DFT results

formula; space group; system; method; result; experimental value
TiO2-II; Pbcn; (010) surface, 5.4 Å film; LDA; surface energy σ 1.21 J/m2; TiO2 (rutile, P42/mnm): mean surface energy = 2.2 J/m² (calorimetry)
KI; Fm-3m; tellurium dopant on an iodine site (Te_{I}), sublattice concentration 1/16; RPBE; "total spin magnetic moment of the cell 1 μB; highest spin magnetic moment among all atomic sites 0.336 μB"; -
(111)-oriented Pd surface; Fm-3m; 8.9 Å thick film; revPBE; electronic DOS in a window of about ±0.2 eV centered on the Fermi energy 2.229 states/eV per atom; -
(010)-oriented Li2RuSb2 surface; Cmcm; 14.0 Å thick film; LDA; work function 3.91 eV; -